Computed values

At the r2SCAN+rVV10 level, W2TiMoTe8 (P3m1) (+1.6% uniaxial deformation along [1-100]) shows a density of states within about 0.4 eV of the Fermi energy of 0.215 states/eV per atom, a strain energy of 2.074 meV atom⁻¹ and a uniaxial stress σ (positive in tension) of 1.669 GPa.